First-principles data

[PBEsol on HSE06 geometries] diamond cubic Si (Fd-3m), Ge on Si's site next to interstitial Co, charge +1, spin 1, about C2v symmetry, nucleus: Si with 3 Si at 2.35 Å and 1 Ge at 2.39 Å, 4.58 Å from the atom with the most spin, mean of 2 alike: spin-up minus spin-down electron count in the atom's Voronoi cell = 0.014 electrons